We ran ωB97M-V/C-PCM//B3LYP-D4 on neutral Si–O bond hydrolysis in SiF3–OSi(OH)3 (SiO2 cluster model) in water (no added explicit water, 1 mol L⁻¹ etchant, associative reaction path) (remark: this method missed its lab check) and found that its Gibbs energy barrier at 25 °C (largest rise from the reactants or any minimum reached first) is 116.7 kJ/mol and its log10 of the Eyring rate per bond in s⁻¹ (25 °C, in pure water) is -7.7.
When the aqueous cleavage of the Si-N bond of SiF2-NH in the ring SiF2NH(SiH2NH) (a cluster model of silicon nitride) by acid hydrolysis with H3O⁺ (3 further explicit waters, etchant at 1 mol/L, an alternative to the lowest path found, associative path) is calculated with DLPNO-CCSD(T)/CBS//B3LYP-D4 plus ωB97M-V/SMD solvation (remark: this method missed its lab check; the vibrations don't confirm a saddle; ωB97M-V's Si-N barriers are far below those from measured etch rates), the Gibbs energy barrier at 25 °C (largest rise from the reactants or any minimum reached first) is 41.4 kJ/mol.
We ran ωB97M-V/C-PCM//B3LYP-D4 on the aqueous cleavage of the Si-O bond of Si(C2H5)(CH3)2-OSiH3 (a cluster model of a silylated oxide or low-k film) by HF with H3O⁺ (direct reaction with 1 M pre-associated etchant without forming an adduct, 3 extra explicit solvent waters) (remark: this method missed its lab check) and found that its Gibbs energy barrier at 25 °C (largest rise from the reactants or any minimum reached first) is 81.2 kJ/mol and its log10 of the Eyring rate per bond in s⁻¹ (25 °C, 1 mol/L of preassociated etchant) is -1.4.
When HF2⁻-mediated Ga–N bond scission in the GaN model cluster Ga(OH)F(H2O)-NHGa(OH)2(H2O) in water (1 M etchant, 3 extra explicit solvent waters, competing path to the lowest found, bond from metal to incoming group forms first) is calculated with LC-ωPBE-D3(BJ)/SMD//B3LYP-D4 (remark: this method missed its lab check; the metal has fewer neighbors than in many solids, so may react far more easily than its film; the metal may hold too few waters; ωB97M-V's barriers on metals are below measured ones; forms with a further bridge, which can be much lower, were left out), the Gibbs energy barrier at 25 °C (largest rise from the reactants or any minimum reached first) is 67.0 kJ/mol.